Task: estimate the ωB97M-V/SMD//B3LYP-D4 result for the intermediate in the aqueous oxidation of the Si-Ge bond of Si(OH)2F-GeH3 (a cluster model of SiGe) by peracetic acid (3 further explicit waters, etchant at 1 mol/L, multistep oxidation; at this point: adduct).
Answer: Si-Ge Wiberg bond order (bond to the leaving group) 0.82, intrinsic atomic orbital partial charge on the central silicon atom 1.61 e and intrinsic atomic orbital (IAO) charge of the departing germanium 0.11 e

Q: What does ωB97M-V/SMD//B3LYP-D4 give for the first transition state in the aqueous cleavage of the Si-Ge bond of SiH(GeH3)(OH)-GeH3 (a cluster model of SiGe) by water (helped by NH3) (3 further explicit waters, etchant at 1 mol/L, associative path; at this point: Si-O forms and H transfer)?
A: The Si-Ge Wiberg bond order (bond to the leaving group) is 0.74, the intrinsic atomic orbital partial charge on the central silicon atom is 0.93 e, the intrinsic atomic orbital (IAO) charge of the departing germanium is 0.01 e and the WBI of the forming Si–O bond is 0.42.

Task: estimate the ωB97M-V/SMD//B3LYP-D4 result for the 1st intermediate of aq. Si-Ge cleavage by HF (Si(OH)3-Ge(GeH3)3, cluster model for SiGe) (3 further explicit waters, etchant at 1 mol/L, associative path; at this point: adduct).
Answer: Si-Ge Wiberg bond order (bond to the leaving group) 0.80, intrinsic atomic orbital partial charge on the central silicon atom 1.64 e, intrinsic atomic orbital (IAO) charge of the departing germanium -0.23 e and bond order (Wiberg) of the new Si–F linkage 0.45

Task: estimate the ωB97M-V/SMD//B3LYP-D4 result for the initial intermediate in aqueous-phase Si–Ge bond breaking by OH⁻ in the SiF3–Ge(GeH3)3 cluster model of SiGe (3 further explicit waters, etchant at 1 mol/L, associative path; at this point: adduct).
Answer: Si-Ge Wiberg bond order (bond to the leaving group) 0.82, intrinsic atomic orbital partial charge on the central silicon atom 1.72 e, intrinsic atomic orbital (IAO) charge of the departing germanium -0.24 e and bond order (Wiberg) of the new Si–O linkage 0.70

Q: What does ωB97M-V/SMD//B3LYP-D4 give for the second transition state in the aqueous oxidation of the Si-Ge bond of SiH(GeH3)(OH)-GeH3 (a cluster model of SiGe) by peracetic acid with HF (3 further explicit waters, etchant at 1 mol/L, its parts already together, multistep oxidation; at this point: Ge-O forms, Si-Ge breaks, O-O breaks and 2 H transfers)?
A: The Si-Ge Wiberg bond order (bond to the leaving group) is 0.75, the intrinsic atomic orbital partial charge on the central silicon atom is 0.92 e and the intrinsic atomic orbital (IAO) charge of the departing germanium is 0.16 e.